Computed values

Compound  Symmetry  Case  Method  Remark  Result  measured
(11-20)-oriented SnGe<sub>2</sub>SeTe<sub>2</sub> surface  P3m1  4.1 Å thick layer  LDA  -  mean nearest-neighbour distance 2.659 Å; distance between the top and bottom atomic planes of the slab 2.236 Å; minimum atomic pair distance r<sub>min</sub> 2.521 Å  -
silver fluorosulfate  C2/m  -  SevenNet-l3i5+D3(BJ) (machine-learned potential)  -  heat of formation -1.2 eV per atom  -
Pb2Ge2SSeTe2  Pmm2  -  PBE  -  D<sub>calc</sub> 6.575 g/cc; mean nearest-neighbour distance 2.845 Å; cell parameter a 4.215 Å; cell length b 6.159 Å; cell length c 9.008 Å; Pb–neighbour distance averaged over the 6 closest atoms 3.098 Å  -
Ge<sub>9</sub>Si  Cm  neutral lithium at an interstitial site, 30-site supercell  PBEsol  -  calculated E<sub>LUMO</sub> − E<sub>HOMO</sub> 0.000 eV  -
gallium telluride  R3m  freestanding sheet, layer count 3  PET-OMat-S+D3(BJ) (machine-learned potential)  -  cleavage energy E<sub>cl</sub> 0.3 J m-2  -
(111)-oriented L12 Ni<sub>3</sub>Fe surface  Pm-3m  8.1 Å thick layer  WC  doubtful  spin polarisation in the vicinity of the Fermi level -63.83 %  -
(001)-oriented Cu<sub>3</sub>Al<sub>2</sub> surface  C2/m  4.2 Å thick layer  EAM (force field)  -  surface energy γ 1.5 J m-2  -
scandium aluminate  R32  substitutional magnesium impurity at the aluminum site, doped with 25% magnesium  LDA  -  calculated maximum gap around the Fermi energy 4.399 eV; calculated E<sub>LUMO</sub> − E<sub>HOMO</sub> 0.000 eV  -
(001)-oriented B1 lead sulfide surface  -  14.8 Å thick layer  vdW-DF-C09  -  conduction band minimum below the vacuum level 3.6 eV  PbS (Fm-3m): electron affinity 4.6 eV (300 K)
BiSbAs<sub>2</sub>O<sub>8</sub>  Pm  -  PBEsol  -  bulk modulus 41 GPa  -
Sn<sub>2</sub>Si<sub>3</sub>C<sub>4</sub>Ge  Cm  neutral germanium on the tin site (next to 3 C and 1 Ge), 30-site supercell  PBE  -  avg. 1NN radial relaxation around the defect (+ outward, − inward) -0.034 Å; largest host-atom relaxation distance 0.269 Å  -
(10-10)-oriented NiFe surface  R-3m  4.3 Å thick layer  LDA  doubtful: it includes the strain energy of another functional's geometry  surface energy γ 3.1 J m-2  -
(11-20)-oriented Ge<sub>4</sub>Si<sub>3</sub>C surface  P3m1  9.4 Å thick layer  PBEsol  -  average DOS within approximately ±0.2 eV of the Fermi level 0.214 states/eV per atom  -
SnGe<sub>15</sub>  Cm  substitutional boron impurity at the germanium site (site 9 of 15), on 1 of 30 sublattice sites  PBE  -  average DOS within approximately ±0.4 eV of the Fermi level 0.101 states/eV per atom  -
low cristobalite (silica)  -  (001) slab, 5.3 Å thick layer  PBEsol  -  surface energy γ 2.1 J m-2  SiO2 (phase not stated): mean surface energy 0.287 J/m²
Al3GaO6  R3  Mo substituting for Al (site 3 of 3), 1 in 12  SCAN  -  M<sub>tot</sub> per cell 3 Bohr magnetons; maximum local spin moment 2.542 Bohr magnetons  -